DFT results

Compound & Symmetry & Case & Method & Remark & Result \\
\hline
Sr$_{3}$CuFe$_{2}$O$_{6}$ & Pmmm, orthorhombic & - & DFT-PBEsol & - & unit-cell parameter a 3.429 Å; unit cell dimension b 3.794 Å; lattice constant c 12.15 Å \\
Ba$_{2}$SnPbO$_{6}$ & - & (100)-oriented film, about 9 Å thick, with S for the outermost O & DFT-PBEsol & doubtful: the gap is so narrow that the bands may be crossed or inverted & computed smallest valence-to-conduction band gap at the same k-point 0.192 eV \\
SrBi2O6 & P-31m & - & r2SCAN+rVV10 & - & formation energy -1.55 eV atom⁻¹ \\
Ni$_{3}$In$_{2}$S$_{2}$ shandite & - & V$_{\mathrm{Ni}}^{×}$ center, 28-atom cell & DFT-PBEsol & - & electronic DOS in a window of about ±0.4 eV centered on the Fermi energy 0.474 states/eV per atom \\